Formula; Space group; System; Method; Remark; Result
HNiTe2; Pmn21; -; HSE06; doubtful: it includes the strain energy of another functional's geometry; enthalpy of formation -0.09 eV per atom
Ir8Te5S7; P1; +1.2% biaxial strain in the (001) plane; PBEsol; -; theoretical bandgap 0.00 eV
MgAl2Se4; R-3m; -; r2SCAN+rVV10; -; reciprocal of the direction-averaged inverse hole effective mass 0.781 m0
MgPbSnTe3; P3m1; uniaxial strain ∥ [0001]: +3%; r2SCANh; -; theoretical bandgap 0.39 eV
Y3AuIn5; P-62m; -; HSE06; -; "single-crystal elastic constant C33 119.0 GPa; single-crystal elastic constant C44 56.20 GPa; νH 0.270; isotropic aggregate VP 3.896 km/s; polycrystalline transverse sound velocity 2.187 km/s; θD from elastic constants 249.2 K"
Ga6AlAs6Sb; R3m; (11-20) biaxial strain, ε∥ = +3%, ε⊥ = 0; r2SCAN; -; "mean distance to the closest neighbouring atom 2.515 angstrom; shortest Ga nearest-neighbour distance 2.501 angstrom; longest Ga–X distance (X = first-shell neighbor) 2.728 angstrom"
SnSi8C; R3m; -; HSEsol; -; electronic DOS in a window of about ±0.2 eV centered on the Fermi energy 0.094 states/eV per atom
Ni5AuIn2; I4/mmm; -; HISS; -; theoretical bandgap 0.00 eV
Mn6B2Si; Immm; -2.4% biaxial strain in the (100) plane; PBEsol; -; mean atomic volume 9.1 Å³/atom
Mo2Al3; I4/mmm; -; r2SCAN+rVV10; doubtful; electronic DOS in a window of about ±0.2 eV centered on the Fermi energy 0.459 states/eV per atom
Cu2SiSe3; Cc; under biaxial strain of +2.25% in the (010) plane; B3LYP; -; theoretical direct gap Eg,dir 1.580 eV
CSi3; P-4m2; -; SevenNet-0 (machine-learned potential); doubtful: it relaxed to a cell whose proportions differ from the given one's by over 8%; enthalpy of formation 0.12 eV per atom